Simulation summary

- CdSb2 (I4122, #98): PET-OMAD-S (machine-learned potential) (remark: without LO-TO splitting) highest Γ-point phonon frequency 166 cm⁻¹